First-principles data

Task: estimate the DFT (LDA) result for delta-Pd$_2$Al$_3$.
Answer: E$_f$ -0.82 eV per atom

Q: What does DFT-r2SCAN give for trigonal Li$_2$SnF$_6$ (lithium hexafluorostannate) (#162)?
A: The E$_f$ is -2.99 eV per atom.